DFT results

Formula; Symmetry; Method; Atomic volume [Å³/atom]
Cu2GeSe2S; Cc, #9; r2SCAN+rVV10; 20.1
Ba2Pt3Ga5 intermetallic; Ibam, #72; r2SCAN; 21.1